{"formula": "Au2Al3", "sg": "P-3m1", "xc": "r²SCAN", "density of states within about 0.2 eV of the Fermi level [states/eV per atom]": 0.258}
{"formula": "cubic YZrIn2", "sg": "Fm-3m, No. 225", "xc": "TM", "density of states within about 0.2 eV of the Fermi level [states/eV per atom]": 1.193, "mean Fermi velocity [10⁵ m/s]": 2.834}